First-principles data

Task: estimate the HSE06@PBE result for N replacing O (NO) (site 2 of 4) in ordered Mg₀.₅Cd₀.₅SO₄ [Amm2, #38] (12.5% N-doped) (remark: doubtful).
Answer: theoretical maximum bandgap in the neighbourhood of the Fermi energy 2.317 eV